We ran HSE06 hybrid DFT on AlGa$_{4}$NP$_{4}$ in P1 (-0.8% (001) biaxial strain) and found that its mean atomic volume is 17.9 Å^3/atom.
We ran DFT (PBEsol) on MgSc$_{2}$HfO$_{6}$ in R3 and found that its E$_{form}$ is -3.45 eV/atom.
When C$_{24}$H$_{56}$BiI$_{9}$N$_{4}$ in P-1 is calculated with HSE06 hybrid DFT (remark: doubtful: the cell may not be fully relaxed), the harmonic mean of the directional hole effective masses is 3.073 m_e.
We ran HSE06 hybrid DFT on CdGePSb in Pc (50% unlike-species pairs, P1 ordering) (remark: doubtful: it includes the strain energy of another functional's geometry) and found that its energy relative to the ordered I212121 structure is 11.71 meV/atom.
We ran rVV10 on HfMo2S8 in P-3m1 and found that its harmonic mean of the directional hole effective masses is 0.700 m_e.
When C$_{16}$H$_{11}$BrO in P2$_{1}$/c (1.5 GPa) is calculated with HSE06+D3, the unit-cell edge length a is 8.862 Å, the length of lattice vector b is 7.863 Å, the c is 17.05 Å, the density is 1.791 g/cc, the average nearest-neighbor distance is 1.175 Å and the min. Br–1NN distance is 1.919 Å.
We ran rev-vdW-DF2 on Mn2GeBr6 in P-31m and found that its second-order elastic constant C$_{44}$ is 5.91 GPa, its maximum spin magnetic moment on a single atom is 4.389 Bohr magnetons, its magnetocrystalline anisotropy energy (positive for an easy axis) is 0.010 meV/atom, its magnetocrystalline anisotropy energy per unit volume (positive values favor an easy axis) is 0.056 MJ/m³, its orbital contribution to the magnetic moment of the most magnetic element is 0.013 Bohr magnetons and its polycrystalline Poisson's ratio ν (Hill average) is 0.281.
We ran r2SCAN0 on FrLiHgS$_{2}$ in I-4m2 and found that its calculated smallest valence-to-conduction band gap at the same k-point is 2.932 eV and its median optical excitation energy is 7.831 eV.
When MgVO$_{3}$ in Cmcm (under biaxial strain of +2.4% in the (100) plane, other dimensions fixed) is calculated with DFT (PBEsol), the calculated band gap is 0.95 eV.
We ran DFT (PBEsol) on Ti3Au2In in P4/mmm (at 8 GPa) (remark: doubtful) and found that its maximum spin magnetic moment on a single atom is 0.000 Bohr magnetons.
We ran DFT (PBEsol) on U$_{3}$RuRh$_{2}$Sn$_{3}$ in P-6 (+1% (0001) biaxial strain) and found that its unit-cell edge length a is 7.301 Å, its c is 3.941 Å, its density is 12.57 g/cc, its average nearest-neighbor distance is 2.789 Å, its min. U–1NN distance is 2.915 Å and its maximum first-shell U–neighbour separation r$_{max}$ is 3.323 Å.
When Ti$_{2}$CrRh in P4/mmm is calculated with DFT (PBEsol), the unit-cell edge length a is 3.003 Å, the c is 6.113 Å, the density is 7.549 g/cc and the average nearest-neighbor distance is 2.596 Å.
When Ag$_{2}$InAsS$_{4}$ in Aem2 is calculated with AM05 (remark: doubtful: it includes the strain energy of another functional's geometry), the energy relative to the ordered I-4 structure is -18.78 meV/atom.
When Na2InGaSe4 in I-4 is calculated with HSE06 hybrid DFT, the calculated band gap is 2.62 eV.
Experiment gives NaAlSiO4 (nepheline, P63) a formation enthalpy of -497 kcal/mol (298 K). When NaAlSiO$_{4}$ in I-4 is calculated with SevenNet-l3i5 (machine-learned potential), the E$_{form}$ is -2.75 eV/atom.
We ran r2SCAN meta-GGA on PtNiCu$_{3}$Al$_{5}$ in P4mm and found that its second-order elastic constant C$_{33}$ is 189.8 GPa, its second-order elastic constant C$_{44}$ is 111.3 GPa, its polycrystalline Poisson's ratio ν (Hill average) is 0.330, its v$_{L}$ (polycrystal) is 5.607 km/s, its transverse acoustic velocity v$_{T}$ in polycrystalline form is 2.825 km/s and its θ$_{D}$ from elastic constants is 401.5 K.